Calculated properties

Calculations on ScNi$_4$ intermetallic [C2/m] with DFT (r2SCAN) yield a 3d-projected electron count per Sc site in the occupied bands of 1.9, a normalized first moment of the occupied Sc 3d projected density of states about E$_F$ of -2.47 eV, a 3d-projected electron count per Ni site in the occupied bands of 8.9 and a normalized first moment of the occupied Ni 3d projected density of states about E$_F$ of -2.03 eV.
With DFT (r2SCAN), we obtain for yttrium rhodium zinc silicide (Y$_3$Rh$_9$Zn$_3$Si$_2$) [P$\bar{6}$2m] a worst-axis ρ$_{0λ}$ of 27.3 ×10⁻¹⁶ Ω m².
With DFT (r2SCAN), we obtain for Ca$_2$Ag$_3$InAl$_4$ intermetallic [P$\bar{4}$m2] an intraband plasma frequency of 5.70 eV, a v$_F$,rms of 8.13 ×10⁵ m/s, an electrical resistivity times electron MFP of 12.5 ×10⁻¹⁶ Ω m², an ω$_p$,min of 5.07 eV, a highest plasma frequency ω$_p$ in any direction of 5.99 eV and a resistivity–mean free path product along the best axis of 11.1 ×10⁻¹⁶ Ω m².
With DFT (r2SCAN), we obtain for SrAg(SeO3)2 [C2/c] a V/N of 16.4 Å3/atom.
With DFT (r2SCAN), we obtain for C$_9$H$_9$BrCuN$_5$ [P$\bar{1}$] a r²SCAN bandgap excluding SOC of 2.50 eV.
With DFT (r2SCAN), we obtain for MgZn$_{10}$Ga$_2$ intermetallic [Fmmm] a first-neighbor distance r(Zn–Zn) of 2.55 Å, a nearest-neighbour Zn–Ga distance of 2.60 Å and a nearest-neighbour Mg–Zn distance of 3.08 Å.
With DFT (r2SCAN), we obtain for rhodium ditelluride (RhTe$_2$) [Pa$\bar{3}$] a L* of 75, a CIELAB a* (+ red, − green) of 0.00, a colour coordinate b* of -1 and a chroma C* of 1.
With DFT (r2SCAN), we obtain for SrCa$_3$Au intermetallic [Pm$\bar{3}$m] an E$_{form}$ of -0.37 eV per atom.
Calculations on Zr$_4$CoBi$_2$ intermetallic [I4/mcm] with DFT (r2SCAN) yield a Zr-4d N(E$_F$) per eV per Zr atom of 0.63, a Co-3d N(E$_F$) per eV per Co atom of 0.41, a Bi-6s N(E$_F$) per eV per Bi atom of 0.004 and a Bi-6p N(E$_F$) per eV per Bi atom of 0.053.
Calculations on Sc$_4$NiZnGa$_2$ intermetallic [R$\bar{3}$m] with DFT (r2SCAN) yield a V/N of 17.8 Å3/atom.
Calculations on cesium copper telluride (Cs$_3$Cu$_{20}$Te$_{13}$) [Fm$\bar{3}$] with DFT (r2SCAN) yield a theoretical band gap with SOC of 0.00 eV.
Calculations on NaCaBiF₆ [No. 143] with DFT (r2SCAN) yield a valence-band separation E$_{v1}$ − E$_{v2}$ of 1.48 eV.